Computed values

| compound | space group | system | functional | remark | ΔE_sub [eV] |
|---|---|---|---|---|---|
| Ti4Pt3 | R-3 | Mn substituting for Ti (site 2 of 3), 1 in 16 | r2SCAN | doubtful: the cells may be in different spin or electronic states, so their differences needn't come from the stated change | -0.17 |